Simulation summary

According to r2SCAN, polar orthorhombic (Pca21) ZrO2 with Mg on 6.25% of the cation sites and W on 6.25% of the cation sites (stress-free, one quasi-random Zr28Mg2W2O64 cell) (remark: not checked against measurements) has a Hill average of the bulk modulus, K_H of 175 GPa and a Hill-averaged shear modulus of 95 GPa.
At the HSE06 level, Mg-doped, O-deficient Pca2_1 ZrO2 with Mg on 3.12% of cation sites and O vacancies on 1.56% (charge-compensating) plus 1.56% (uncompensated) of the O sites (unstressed, disorder represented by a single Zr31MgO62 quasirandom cell) (remark: not checked against measurements) shows a Hill average of the bulk modulus, K_H of 199 GPa and a Hill-averaged shear modulus of 99 GPa.
According to HSE06, HfO2:(La,Mo) in the polar Pca2₁ phase, on 12.5% and 6.25% of cation sites respectively (unstressed, disorder represented by a single Hf26La4Mo2O64 quasirandom cell) (remark: not checked against measurements; uncertain, as one strain is very soft) has a Hill average of the bulk modulus, K_H of 82 GPa and a Hill-averaged shear modulus of 57 GPa.
At the r2SCAN level, polar orthorhombic Hf0.5Zr0.5O2 (space group 29) with cation-site Pr at 6.25% and compensating O vacancies on 1.56% of the O sublattice (unstressed, disorder represented by a single Hf15Zr15Pr2O63 quasirandom cell) (remark: not checked against measurements) shows a Hill average of the bulk modulus, K_H of 198 GPa and a Hill-averaged shear modulus of 100 GPa.